Computed values

| formula | functional | remark | ΔEel for the reaction [eV] | thermodynamic driving force as ΔG of reaction at 200 °C, each gas at 1 bar [eV] | thermodynamic driving force as ΔG of reaction at 300 °C, each gas at 1 bar [eV] | thermodynamic driving force as ΔG of reaction at 400 °C, each gas at 1 bar [eV] |
|---|---|---|---|---|---|---|
| reaction Ti(CH3)Cl3(g) + 7/2 [AlH(CH3)2]2(g) → TiAl(s) + 3 Al(CH3)3(g) + 3 Al(CH3)2Cl(g) + 7/2 H2(g) | rev-vdW-DF2 | this method missed its lab check, putting depositions too far uphill | 1.44 | -2.25 | -2.96 | -3.67 |